Calculated properties

Cu4Al3 (C2/m) was studied in optPBE-vdW (remark: doubtful: it includes the strain energy of another functional's geometry), where its energy relative to the Immm structure equals 14.89 meV/atom.